Task: estimate the r2SCAN meta-GGA result for Ag1 Ba1 Ga2 Mg1 [Imm2].
Answer: Ba 5p PDOS per atom integrated over occupied states 6.0, centroid of the occupied Ba 5p PDOS (E_F = 0) -13.61 eV, Ag 4d PDOS per atom integrated over occupied states 9.8, centroid of the occupied Ag 4d PDOS (E_F = 0) -5.15 eV, Ga 4s PDOS per atom integrated over occupied states 1.4 and centroid of the occupied Ga 4s PDOS (E_F = 0) -6.03 eV

Q: What does r2SCAN meta-GGA give for Ag4 Au3 Zn1 [Immm]?
A: The Ag 4d PDOS per atom integrated over occupied states is 9.9, the centroid of the occupied Ag 4d PDOS (E_F = 0) is -4.78 eV, the Au 5d PDOS per atom integrated over occupied states is 9.8, the centroid of the occupied Au 5d PDOS (E_F = 0) is -4.51 eV, the Zn 3d PDOS per atom integrated over occupied states is 10 and the centroid of the occupied Zn 3d PDOS (E_F = 0) is -7.74 eV.

Task: estimate the r2SCAN meta-GGA result for Rb4ThO4 [C2/m].
Answer: Rb 4p PDOS per atom integrated over occupied states 5.9, centroid of the occupied Rb 4p PDOS (E_VBM = 0) -10.74 eV, Th 6d PDOS per atom integrated over occupied states 1.5, centroid of the occupied Th 6d PDOS (E_VBM = 0) -1.79 eV, Th 5f PDOS per atom integrated over occupied states 0.7 and centroid of the occupied Th 5f PDOS (E_VBM = 0) -0.85 eV

Task: estimate the r2SCAN meta-GGA result for Os2 U2 Zn1 [Immm].
Answer: U 6d PDOS per atom integrated over occupied states 3.1, centroid of the occupied U 6d PDOS (E_F = 0) -2.90 eV, U 5f PDOS per atom integrated over occupied states 2.9, centroid of the occupied U 5f PDOS (E_F = 0) -1.09 eV, Os 5d PDOS per atom integrated over occupied states 6.8 and centroid of the occupied Os 5d PDOS (E_F = 0) -2.73 eV